First-principles data

| Formula | System | Method | Remark | Distance from the attacked Ge to the leaving Se [Å] | Distance from the attacked Ge to the molecule's attacking H [Å] | Distance from the molecule's attacking H to the transferred H [Å] | Distance from the leaving Se to the transferred H [Å] |
|---|---|---|---|---|---|---|---|
| a-GeSe₂ | reaction Ge-Se + H2 → Ge-H + H-Se of one molecule with one Ge-Se bond, reactant complex, one 2.4 Å Ge–Se bond chosen for a low-energy product, attacked Ge bonded to 4 Se, leaving Se bonded to 2 Ge at 79° to the reacting bond | r2SCAN+rVV10 | a learned potential made the glass | 2.40 | 3.85 | 0.75 | 2.81 |